DFT results

LaMo23Ir8 (space group I-4m2)
functional: PBEsol
remark: doubtful: the cell's symmetry or starting geometry may have kept it from a lower structure
average DOS within approximately ±0.4 eV of the Fermi level: 1.107 states/eV per atom

FeSi (iron monosilicide) (space group Pm-3m), Ag(Fe), x_Ag = 3.7%
functional: r2SCAN
remark: doubtful
average DOS within approximately ±0.4 eV of the Fermi level: 0.456 states/eV per atom

CaZrIr4Si4 (space group P4/mmm), Bi(Si) (site 2 of 2), site fraction 1/16
functional: HSE06
average DOS within approximately ±0.4 eV of the Fermi level: 0.214 states/eV per atom

Ti3AlC (space group C2/m), Au substituting for Ti, 1 in 21
functional: PBEsol
average DOS within approximately ±0.4 eV of the Fermi level: 0.686 states/eV per atom

Zr3AlC2 MAX phase (space group P63/mmc)
functional: LDA
average DOS within approximately ±0.4 eV of the Fermi level: 0.325 states/eV per atom

WMo5C3 (space group Cm), neutral C vacancy (next to 4 Mo and 2 W), 36-atom cell
functional: HSE06
average DOS within approximately ±0.4 eV of the Fermi level: 0.385 states/eV per atom

hollandite-type KCr4O8
functional: r2SCAN
average DOS within approximately ±0.4 eV of the Fermi level: 0.288 states/eV per atom
spin polarization near the Fermi level: 100 %
highest spin magnetic moment among all atomic sites: 2.071 μB

Heusler TiCu2In, neutral V(In), supercell of 32 atoms
functional: r2SCAN
average DOS within approximately ±0.4 eV of the Fermi level: 0.466 states/eV per atom

orthorhombic copper germanium selenide, Te(Se) (next to 2 Cu and 2 Ge), site fraction 1/15
functional: LDA
average DOS within approximately ±0.4 eV of the Fermi level: 0.209 states/eV per atom

SrRu2IrGa4 (space group R-3m)
functional: MS-PBEl
average DOS within approximately ±0.4 eV of the Fermi level: 0.505 states/eV per atom

MnCoSb (space group Fm-3m), Pb(Sb) (site 1 of 2), site fraction 1/8
functional: r2SCAN
average DOS within approximately ±0.4 eV of the Fermi level: 0.433 states/eV per atom
spin polarization near the Fermi level: 20.38 %
total spin moment ms of the cell: 34.84 μB
highest spin magnetic moment among all atomic sites: 4.102 μB

CaTi2O4 (space group Cmcm), Fe(Ti), site fraction 1/12
functional: LDA
average DOS within approximately ±0.4 eV of the Fermi level: 0.412 states/eV per atom
spin polarization near the Fermi level: -11.46 %
total spin moment ms of the cell: 2.697 μB
highest spin magnetic moment among all atomic sites: 3.179 μB

HfPtPdCu (space group I-4m2), neutral Pd(Pt), supercell of 32 atoms
functional: HSE06
average DOS within approximately ±0.4 eV of the Fermi level: 0.298 states/eV per atom

ZrTi4N2 (space group R-3m), W substituting for Ti (site 2 of 2), 1 in 16
functional: LDA
average DOS within approximately ±0.4 eV of the Fermi level: 0.899 states/eV per atom

TaWMo2N4 (space group C2), neutral Ta-on-Mo antisite (site 2 of 2), 24-atom cell
functional: r2SCAN+SOC
average DOS within approximately ±0.4 eV of the Fermi level: 0.465 states/eV per atom

Ta3W4Mo2 (space group P-3m1), neutral Ta(W) (next to 3 Mo, 4 Ta and 1 W), supercell of 36 atoms
functional: MS-B86bl
average DOS within approximately ±0.4 eV of the Fermi level: 0.542 states/eV per atom